Computed values

We ran r2SCAN on SrMn4P2 (Cmmm) and found that its mean atoms-in-molecules (AIM) basin volume for Sr is 18.7 Å3, its mean atoms-in-molecules (AIM) basin volume for Mn is 13.1 Å3 and its mean atoms-in-molecules (AIM) basin volume for P is 24.9 Å3.
We ran r2SCAN+rVV10 on C14H20AuNS (P-1) and found that its mean atoms-in-molecules (AIM) basin volume for N is 17.0 Å3, its mean atoms-in-molecules (AIM) basin volume for H is 6.6 Å3, its mean atoms-in-molecules (AIM) basin volume for Au is 29.5 Å3, its mean atoms-in-molecules (AIM) basin volume for C is 9.6 Å3 and its mean atoms-in-molecules (AIM) basin volume for S is 26.0 Å3.
We ran r2SCAN on PtAg6Au12 (R-3) and found that its mean atoms-in-molecules (AIM) basin volume for Pt is 18.6 Å3, its mean atoms-in-molecules (AIM) basin volume for Ag is 15.7 Å3 and its mean atoms-in-molecules (AIM) basin volume for Au is 18.0 Å3.
We ran r2SCAN+rVV10 on C15H15I2NO4S2 (P-1) and found that its mean atoms-in-molecules (AIM) basin volume for C is 8.4 Å3, its mean atoms-in-molecules (AIM) basin volume for H is 6.3 Å3, its mean atoms-in-molecules (AIM) basin volume for O is 14.4 Å3, its mean atoms-in-molecules (AIM) basin volume for N is 10.2 Å3, its mean atoms-in-molecules (AIM) basin volume for S is 25.4 Å3 and its mean atoms-in-molecules (AIM) basin volume for I is 44.9 Å3.
We ran r2SCAN on Mg3ReN4 (Pmn21) and found that its mean atoms-in-molecules (AIM) basin volume for Mg is 5.4 Å3, its mean atoms-in-molecules (AIM) basin volume for Re is 13.2 Å3 and its mean atoms-in-molecules (AIM) basin volume for N is 18.4 Å3.
When MgHfN2 (Pnma) is calculated with r2SCAN, the mean atoms-in-molecules (AIM) basin volume for Mg is 5.0 Å3, the mean atoms-in-molecules (AIM) basin volume for Hf is 11.6 Å3 and the mean atoms-in-molecules (AIM) basin volume for N is 17.7 Å3.
We ran r2SCAN on Ni5GeSb (P4/mmm) and found that its mean atoms-in-molecules (AIM) basin volume for Ni is 11.9 Å3, its mean atoms-in-molecules (AIM) basin volume for Ge is 13.6 Å3 and its mean atoms-in-molecules (AIM) basin volume for Sb is 16.5 Å3.
When Sc4Ru2RhSn (R-3m) is calculated with r2SCAN, the mean atoms-in-molecules (AIM) basin volume for Sc is 10.5 Å3, the mean atoms-in-molecules (AIM) basin volume for Ru is 24.9 Å3, the mean atoms-in-molecules (AIM) basin volume for Rh is 23.7 Å3 and the mean atoms-in-molecules (AIM) basin volume for Sn is 26.1 Å3.
We ran r2SCAN on CsSbPoO6 (Imma) and found that its mean atoms-in-molecules (AIM) basin volume for Cs is 35.5 Å3, its mean atoms-in-molecules (AIM) basin volume for Sb is 8.8 Å3, its mean atoms-in-molecules (AIM) basin volume for Po is 11.8 Å3 and its mean atoms-in-molecules (AIM) basin volume for O is 14.8 Å3.
When C5H6O3 (P21/c) is calculated with r2SCAN+rVV10, the mean atoms-in-molecules (AIM) basin volume for C is 7.8 Å3, the mean atoms-in-molecules (AIM) basin volume for H is 5.3 Å3 and the mean atoms-in-molecules (AIM) basin volume for O is 17.4 Å3.
We ran r2SCAN+rVV10 on KAcS2 (R-3m) and found that its mean atoms-in-molecules (AIM) basin volume for K is 21.8 Å3, its mean atoms-in-molecules (AIM) basin volume for Ac is 25.2 Å3 and its mean atoms-in-molecules (AIM) basin volume for S is 37.9 Å3.
We ran r2SCAN on Ca2Co12P7 (P-6) and found that its mean atoms-in-molecules (AIM) basin volume for Ca is 11.1 Å3, its mean atoms-in-molecules (AIM) basin volume for Co is 10.5 Å3 and its mean atoms-in-molecules (AIM) basin volume for P is 14.2 Å3.
When Sr2Pt4Al5 (Fmmm) is calculated with r2SCAN, the mean atoms-in-molecules (AIM) basin volume for Sr is 20.2 Å3, the mean atoms-in-molecules (AIM) basin volume for Pt is 36.1 Å3 and the mean atoms-in-molecules (AIM) basin volume for Al is 8.9 Å3.
We ran r2SCAN on Hf4Nb2C3P3 (C2/c) and found that its mean atoms-in-molecules (AIM) basin volume for Hf is 11.9 Å3, its mean atoms-in-molecules (AIM) basin volume for Nb is 12.7 Å3, its mean atoms-in-molecules (AIM) basin volume for C is 13.7 Å3 and its mean atoms-in-molecules (AIM) basin volume for P is 20.3 Å3.
We ran r2SCAN on BaPd2Ge2 (I4/mmm) and found that its mean atoms-in-molecules (AIM) basin volume for Ba is 26.4 Å3, its mean atoms-in-molecules (AIM) basin volume for Pd is 21.0 Å3 and its mean atoms-in-molecules (AIM) basin volume for Ge is 21.5 Å3.
When Ru2Te3Se (Pm) is calculated with r2SCAN+rVV10, the mean atoms-in-molecules (AIM) basin volume for Ru is 16.1 Å3, the mean atoms-in-molecules (AIM) basin volume for Te is 27.7 Å3 and the mean atoms-in-molecules (AIM) basin volume for Se is 23.2 Å3.